DFT results

DFT (r2SCAN) gives Hf2Zr3N4 in C2/m a shear modulus of 118 GPa and a Young's modulus of 301 GPa.